We ran r2SCAN on Y3PdCd3Ge2 [P-62m] and found that its shortest Pd–Cd distance is 2.78 Å, its shortest Cd–Ge distance is 2.81 Å and its shortest Y–Pd distance is 3.00 Å.
When C13H9IN2O6 [P-1] is calculated with r²SCAN+rVV10, the shortest H–O distance is 1.00 Å, the shortest C–H distance is 1.08 Å, the shortest H–N distance is 1.08 Å, the shortest C–O distance is 1.22 Å, the shortest O–N distance is 1.22 Å and the distance between nearest carbon atoms is 1.38 Å.